DFT results

Compound, Space group, System, Method, Result, observed
AsBInP, R3m, -, r2SCAN, Debye temperature from elastic wave velocities 391.8 K, -
InO4ScZn, R3m, -, PBEsol, Debye temperature from elastic wave velocities 449.6 K, -
Y2AlInN4, R3m, -, PBEsol, Debye temperature from elastic wave velocities 554.5 K, -
Ni, Fm-3m, -, PBEsol, Debye temperature from elastic wave velocities 515.4 K, "Debye temperature 456 K (calorimetric, low-temperature limit)"
Al4As3P, Pmm2, -, GFN1-xTB (tight binding), Debye temperature from elastic wave velocities 352.7 K, -
As3Ga4P, Amm2, -, SevenNet-0 (machine-learned potential), Debye temperature from elastic wave velocities 284.4 K, -
Sc2LuAlO6, R3, -, PBE, Debye temperature from elastic wave velocities 562.2 K, -
CdFeTe2, P-4m2, -, MACE-MPA-0 (machine-learned potential), Debye temperature from elastic wave velocities 167.4 K, -
In4N5Y, I4/m, -, PBE, Debye temperature from elastic wave velocities 480.8 K, -
bcc elemental iron, -, pressurized to 2 GPa, PBE, Debye temperature from elastic wave velocities 487.0 K, "Fe (Im-3m) at ambient pressure: Debye temperature 453 K (calorimetric, heat capacity Debye fit)"
Cd3SeTe2, Imm2, -, PBE, Debye temperature from elastic wave velocities 164.0 K, -
Al2As3Ga4P3, Cm, -, PET-OMat-S (machine-learned potential), Debye temperature from elastic wave velocities 382.9 K, -
C8GeSi7, Pm, -, PET-OMAD-S+D3(BJ) (machine-learned potential), Debye temperature from elastic wave velocities 1038 K, -
PtCdS2, P4/mmm, -, PBEsol, Debye temperature from elastic wave velocities 272.8 K, -
2H-metallic silver, -, hexagonal close-packed starting structure, EAM (force field), Debye temperature from elastic wave velocities 221.0 K, "Ag (856-layer polytype, Fm-3m): Debye temperature 215 K (calorimetric, from temperature where cv = 2.856R)"
chalcopyrite lithium indium disulfide, -, -, PBE, Debye temperature from elastic wave velocities 263.2 K, -
SnGe4C, P3m1, -, PBE, Debye temperature from elastic wave velocities 293.3 K, -
TiGeO4, Cmmm, -, PBE, Debye temperature from elastic wave velocities 736.6 K, -
PtZn, P4/mmm, on the lattice of NiZn, PBE, Debye temperature from elastic wave velocities 396.7 K, -
HfTaC2, P4/mmm, -, optB88-vdW, Debye temperature from elastic wave velocities 568.9 K, -
CGe7, Pmn21, -, PET-OMAD-S (machine-learned potential), Debye temperature from elastic wave velocities 343.4 K, -
InZn2Zr, P4/mmm, -, PBEsol, Debye temperature from elastic wave velocities 363.1 K, -
B6P5As, Cm, -, PET-OMAD-S (machine-learned potential), Debye temperature from elastic wave velocities 875.7 K, -
Al3As2Sb, I-4m2, -, PBEsol, Debye temperature from elastic wave velocities 339.1 K; hole effective mass mh* harmonically averaged over directions 0.205 m₀, -